DFT results

## CsBa [C2/m], +1% uniaxial strain along [010]
GGA-PBEsol results
volume per atom: 76.9 Å³ per atom

## GaPd₂ [#189], at the lattice parameters of Ag₂Ga
DFT-LDA results
N(E) within ~0.2 eV of E_F: 0.461 states/eV per atom

## IrO2 [P42/mnm], +1.5% biaxial strain in the (110) plane
DFT-LDA results
N(E) within ~0.2 eV of E_F: 0.510 states/eV per atom

## NbS₄V [#187]
r²SCAN results
N(E) within ~0.2 eV of E_F: 0.459 states/eV per atom
largest single-site spin moment (m_max): 1.098 μB